Computed values

D022 WNi<sub>3</sub>, (100) surface, t<sub>film</sub> = 3.5 Å | HISS+SOC | calculated energy band gap 0.00 eV
NbMo<sub>3</sub>SSe<sub>7</sub> (space group P3m1), chlorine-for-sulfur substitution, 1-in-4 replacement | rVV10 | mean density of states in a window of roughly ±0.4 eV centred on E<sub>F</sub> 0.330 states/eV per atom
ordered BeZnS<sub>1.6</sub>Te<sub>0.4</sub> (space group Cm), copper-for-zinc substitution (site 3 of 5), 1-in-10 replacement | PBEsol (remark: doubtful) | net magnetic moment of the simulation cell (spin only) 0.151 μ_B | maximum atom-resolved spin moment 0.020 μ_B
Ru<sub>5</sub>Al<sub>6</sub> (space group C2/m) | r2SCAN | mean density of states in a window of roughly ±0.4 eV centred on E<sub>F</sub> 0.681 states/eV per atom
NiS2, (100) film, about 9 Å thick, with Te for the outermost S | PBEsol | mean density of states in a window of roughly ±0.2 eV centred on E<sub>F</sub> 0.664 states/eV per atom
Zr5GeN8 (space group I-4) | GLLB-SC | calculated energy band gap 2.23 eV
VRuCoGa (space group P4mm), (110) surface, t<sub>film</sub> = 4.2 Å | PBEsol | ⟨d<sub>NN</sub>⟩ 2.360 Å | slab thickness d between the centres of the outermost atoms 2.600 Å | shortest interatomic distance d<sub>min</sub> 2.278 Å
Hg6ZnCd5Se4Te8 (space group Fmm2) | Stillinger-Weber (force field) | B<sub>0</sub> 47 GPa
RuCuAl<sub>4</sub> (space group P4/mmm), (001) biaxial strain, ε<sub>∥</sub> = +0.75% | MS2 | mean density of states in a window of roughly ±0.4 eV centred on E<sub>F</sub> 0.479 states/eV per atom
CoPTe (space group P2<sub>1</sub>/c) | LDA (remark: doubtful: it includes the strain energy of another functional's geometry) | E<sub>form</sub> -0.35 eV per atom
SnS2 (space group I41/amd) | DD-RSH-CAM | calculated max. energy gap near E<sub>F</sub> 2.490 eV | calculated E<sub>gap</sub> (HOMO-LUMO) 2.490 eV [experimental value: SnS2 (CdI2 type, P-3m1): band gap 2.21 eV (indirect, optical absorption)]
Y<sub>2</sub>V<sub>2</sub>O<sub>7</sub> (space group C2/m), (110) surface, t<sub>film</sub> = 5.3 Å | PBEsol | surface energy γ 1.06 J m-2
Ba<sub>5</sub>Sr<sub>2</sub>Au<sub>2</sub> (space group P-3m1), (11-20) surface, t<sub>film</sub> = 8.9 Å | r2SCAN+D3(BJ)-ATM+SOC (remark: doubtful: it includes the strain energy of another functional's geometry) | surface energy γ 0.46 J m-2
CaIrSn (space group P31m), neutral iridium monovacancy (next to 6 Ca and 3 Sn), supercell of 27 atoms | BEEF-vdW | mean density of states in a window of roughly ±0.4 eV centred on E<sub>F</sub> 0.499 states/eV per atom
WReS<sub>3</sub>Se, isolated sheet | BLYP | mean density of states in a window of roughly ±0.4 eV centred on E<sub>F</sub> 0.417 states/eV per atom
Sn<sub>2</sub>Ge<sub>3</sub>C (space group Imm2), (100) surface, t<sub>film</sub> = 9.7 Å | r2SCAN | ⟨d<sub>NN</sub>⟩ 2.193 Å | slab thickness d between the centres of the outermost atoms 8.827 Å | shortest interatomic distance d<sub>min</sub> 1.871 Å